Calculated properties

DFT (r2SCAN) run on SnCdSeTe in Pmm2 finished: density of states within about 0.2 eV of the Fermi level = 0.113 states/eV per atom